Calculated properties

At the rev-vdW-DF2 level, Sc2B3N5 (Fmm2) (on the lattice of Al2B3N5) shows a mean distance to the nearest neighbour of 1.501 Å and a mean distance from the Sc site to its 3 nearest neighbours of 1.965 Å.

At the rev-vdW-DF2 level, PbCdO2 (P4/nmm, No. 129) (cell parameters taken from PbGeO2) shows a mean distance to the nearest neighbour of 2.216 Å and a mean distance from the Cd site to its 4 nearest neighbours of 2.191 Å.

According to GGA-PBEsol, BaNb3O6 (R3m, No. 160) (ε = +1% along [0001], all other strain components zero) has a mean distance to the nearest neighbour of 2.119 Å, a shortest distance from Nb to its first shell of neighbours of 2.063 Å and a longest distance from Nb to its first shell of neighbours of 2.202 Å.

According to r²SCAN, Hf3Zr3N4O6 (Cm, No. 8) (ε = +3% along [010], all other strain components zero) has a mean distance to the nearest neighbour of 2.094 Å, a shortest distance from Hf to its first shell of neighbours of 1.989 Å and a longest distance from Hf to its first shell of neighbours of 2.292 Å.

At the r²SCAN level, PbZnSnSe4 (I-4, No. 82) (ε = +2% along [001], all other strain components zero) shows a mean distance to the nearest neighbour of 2.571 Å, a shortest distance from Zn to its first shell of neighbours of 2.493 Å and a longest distance from Zn to its first shell of neighbours of 2.493 Å.

At the GGA-PBE level, Li2TiMoO6 (R3, No. 146) (ε_biax = +3% in the (11-20) plane, all other strains zero) shows a mean distance to the nearest neighbour of 1.867 Å, a shortest distance from Mo to its first shell of neighbours of 1.791 Å and a longest distance from Mo to its first shell of neighbours of 1.803 Å.

At the GGA-PBEsol level, TlInN2 (Cm, No. 8) (+1.5% [001]/[010] shear strain) shows a mean distance to the nearest neighbour of 2.172 Å, a shortest distance from N to its first shell of neighbours of 2.147 Å and a longest distance from N to its first shell of neighbours of 2.245 Å.

According to GGA-PBEsol, Ba2AsVO6 (Pm, No. 6) (cell parameters taken from Ba2SbVO6) has a mean distance to the nearest neighbour of 1.920 Å and a mean distance from the As site to its 4 nearest neighbours of 1.930 Å.

At the GGA-PBEsol level, CsKCl2 (R-3m, No. 166) (ε_biax = +1% in the (0001) plane, all other strains zero) shows a mean distance to the nearest neighbour of 3.255 Å, a shortest distance from K to its first shell of neighbours of 3.198 Å and a longest distance from K to its first shell of neighbours of 3.198 Å.

At the GGA-PBEsol level, Fe3PtNi4 (R-3m, No. 166) (ε_biax = +2.25% in the (0001) plane, all other strains zero) shows a mean distance to the nearest neighbour of 2.550 Å, a shortest distance from Fe to its first shell of neighbours of 2.550 Å and a longest distance from Fe to its first shell of neighbours of 2.579 Å.

At the GGA-PBEsol level, Ta2O5 (Cmmm) (+2% biaxial strain in the (100) plane, other dimensions held) shows a mean distance to the nearest neighbour of 1.959 Å, a shortest distance from Ta to its first shell of neighbours of 1.924 Å and a longest distance from Ta to its first shell of neighbours of 2.239 Å.

According to GGA-PBEsol, Ba3CdF8 (Pm) (+2.4% uniaxial strain along [100], other dimensions held) has a mean distance to the nearest neighbour of 2.437 Å, a shortest distance from Ba to its first shell of neighbours of 2.492 Å and a longest distance from Ba to its first shell of neighbours of 3.014 Å.

At the GGA-PBE level, InGa2AlAs4 (Cm, No. 8) (cell parameters taken from InGa2AlP4) shows a mean distance to the nearest neighbour of 2.404 Å and a mean distance from the As site to its 4 nearest neighbours of 2.434 Å.

According to rev-vdW-DF2, h-boron nitride (+2.25% [11-20]/[1-100] shear strain) has a mean distance to the nearest neighbour of 1.441 Å, a shortest distance from N to its first shell of neighbours of 1.441 Å and a longest distance from N to its first shell of neighbours of 1.458 Å.

At the GGA-PBEsol level, a 2D sheet of SrSnO2 shows a mean distance to the nearest neighbour of 2.193 Å, a height between the outermost atoms of 2.279 Å, a lattice constant a of 4.386 Å, a lattice constant b of 11.31 Å and a mean distance from the Sr site to its 4 nearest neighbours of 2.379 Å.

At the r2SCAN+D3(BJ) level, NbWS4 (Cm) (+2% biaxial strain in the (100) plane, other dimensions held) shows a mean distance to the nearest neighbour of 2.430 Å, a shortest distance from S to its first shell of neighbours of 2.417 Å and a longest distance from S to its first shell of neighbours of 2.496 Å.